First-principles data

r2SCAN predicts that HfTiCr2Mn2 (space group Imm2) has a cell volume per atom of 15.0 Å3/atom.

r2SCAN+U+rVV10 gives FeScSb2O6 (space group Pcc2) a largest atom-resolved magnetic moment of 3.88 Bohr magnetons, a volume magnetization μ0M of 0.00 T and a min(E_non-FM) − EFM of -127 meV per magnetic atom.